DFT results

Task: estimate the rev-vdW-DF2 result for the reaction Rh(hfac)(CO)2* → Rh(hfac)(CO)* + CO* on Rh(111) precovered with 5.7 NH per nm² (1.57 nm² cell, hfac: hexafluoroacetylacetonate).
Answer: d(Rh–C) at the transition state for the bond being cleaved 2.71 Å, rigid-slab imaginary frequency at the first-order saddle point, given as a positive number 200 cm⁻¹, net Bader charge on the adsorbate in the activated complex -0.73 e and ZPE correction to the forward barrier -0.03 eV